MACE-MPA-0 (machine-learned potential) run on Mg4PdHg2 (R-3m), on the lattice of Mg4PdZn2 finished: bulk modulus B0 = 86 GPa